Simulation summary

| compound | symmetry | case | theory | remark | result | lab value |
|---|---|---|---|---|---|---|
| anticotunnite Mg2Ge | - | - | PET-OMAD-S (machine-learned potential) | - | shear modulus (Hill average) 21.55 GPa; Young's modulus (Hill average) 56.68 GPa; energy relative to the Fm-3m structure 42.10 meV/atom; Poisson's ratio (Hill average) 0.315; longitudinal speed of sound in a polycrystal 4.856 km/s; transverse speed of sound in a polycrystal 2.522 km/s | Mg2Ge (Fm-3m): shear modulus 46.8 GPa (Voigt average from measured stiffnesses) |
| Sn3NO4F3 | R3 | at 2.5 GPa | r2SCAN meta-GGA | doubtful: two programs disagree under PBEsol | volume 15.6 Å³ per atom | - |